[r²SCAN+rVV10] orthorhombic Y2Ni2Sn in Immm: density = 7.01 g/cm³, energy above competing phases = 21 meV/atom, cohesive energy = 4.99 eV/atom, states at Fermi level = 0.67 per eV per atom
[r2SCAN meta-GGA] orthorhombic La3RuIn in Cmcm: density = 6.60 g/cm³, energy above competing phases = 82 meV/atom, cohesive energy = 4.52 eV/atom, states at Fermi level = 0.74 per eV per atom
[r2SCAN meta-GGA] trigonal Sc2MgCu3 in P-3m1: density = 5.16 g/cm³, energy above competing phases = 11 meV/atom, cohesive energy = 3.79 eV/atom, states at Fermi level = 0.60 per eV per atom
[r2SCAN meta-GGA] tetragonal Mg2Co2In in P4/mbm: density = 5.55 g/cm³, energy above competing phases = 159 meV/atom, cohesive energy = 2.96 eV/atom
[vdW-DF3-opt2] rhombohedral Sc3AsTe2 in R-3m: density = 5.54 g/cm³, energy above competing phases = 3 meV/atom, states at Fermi level = 0.77 per eV per atom
[r2SCAN meta-GGA] tetragonal FeAlSi in I4mm: density = 5.08 g/cm³, energy above competing phases = 39 meV/atom, cohesive energy = 4.54 eV/atom, states at Fermi level = 0.18 per eV per atom
[r²SCAN+rVV10] Tl3BS3 in P21/m: density = 6.92 g/cm³, energy above competing phases = -13 meV/atom, cohesive energy = 3.74 eV/atom
[r²SCAN+rVV10] MgZn2Se3 in Cmc21: density = 4.59 g/cm³, energy above competing phases = 19 meV/atom, cohesive energy = 3.24 eV/atom
[r²SCAN+rVV10] monoclinic Ba2P7Br in P21/m: density = 3.70 g/cm³, energy above competing phases = -28 meV/atom, cohesive energy = 4.02 eV/atom
[r²SCAN+rVV10] hexagonal ordered GaTe0.25Se0.75 in P63mc: density = 5.15 g/cm³, energy above competing phases = 25 meV/atom, cohesive energy = 3.43 eV/atom
[DFT (PBEsol)] rhombohedral AgGaSiO4 in R3c: density = 3.46 g/cm³, energy above competing phases = 118 meV/atom
[r2SCAN meta-GGA] cubic V6AlSn in Pm-3, spin polarisation off: density = 6.52 g/cm³, cohesive energy = 4.48 eV/atom, states at Fermi level = 1.991 per eV per atom
[r2SCAN meta-GGA] cubic PtAg7 in Fm-3m: density = 11.67 g/cm³, energy above competing phases = -5 meV/atom, cohesive energy = 3.25 eV/atom, states at Fermi level = 0.21 per eV per atom
[r2SCAN meta-GGA] tetragonal NaZn2GaTe4 in I-4: density = 4.88 g/cm³, energy above competing phases = 68 meV/atom, cohesive energy = 2.57 eV/atom
[r2SCAN meta-GGA] CaAl2Si2-type BaCd2As2: density = 6.14 g/cm³, energy above competing phases = -86 meV/atom, cohesive energy = 2.79 eV/atom
[r2SCAN meta-GGA] TiW2O8 in C2/c: density = 6.94 g/cm³, energy above competing phases = 111 meV/atom, cohesive energy = 6.42 eV/atom
[optB86b-vdW] rhombohedral RhPd in R-3m: density = 12.12 g/cm³, energy above competing phases = 33 meV/atom, states at Fermi level = 1.88 per eV per atom
[r2SCAN meta-GGA] rhombohedral Ti4C3O in R-3m: density = 5.00 g/cm³, energy above competing phases = 31 meV/atom, cohesive energy = 7.02 eV/atom, states at Fermi level = 0.35 per eV per atom
[r2SCAN meta-GGA] NaZnGa in Imm2: density = 4.41 g/cm³, energy above competing phases = 36 meV/atom, cohesive energy = 1.92 eV/atom, states at Fermi level = 0.27 per eV per atom
[r2SCAN meta-GGA] cubic Ti6Rh7Ga16 in Fm-3m: density = 8.02 g/cm³, energy above competing phases = 65 meV/atom, cohesive energy = 4.44 eV/atom, states at Fermi level = 0.48 per eV per atom
[optB86b-vdW] BaIrSi in P4/nmm: density = 7.34 g/cm³, energy above competing phases = -21 meV/atom, states at Fermi level = 0.77 per eV per atom
[r2SCAN meta-GGA] hexagonal Nd2Mn3Cu9As7 in P-6: density = 7.65 g/cm³, energy above competing phases = 32 meV/atom, states at Fermi level = 0.08 per eV per atom
[rev-vdW-DF2] zhangpeishanite (barium fluoride chloride): density = 4.60 g/cm³, energy above competing phases = -52 meV/atom; vs measured: density = 4.51 g/cm³ (tetragonal, 291 K)
[r²SCAN+rVV10] Sc5Au3 in P63/mcm: density = 8.29 g/cm³, energy above competing phases = 59 meV/atom, cohesive energy = 4.74 eV/atom, states at Fermi level = 1.27 per eV per atom